First-principles data

Na2MgPb (P63/mmc), (10-10) surface, 8.9 Å film
functional: SevenNet-l3i5+D3(BJ) (machine-learned potential)
γ_surf: 0.59 J/m^2

ZrSiC2(11-20) surface (R3m, no. 160), 8.3 Å film
functional: PBE
γ_surf: 1.28 J/m^2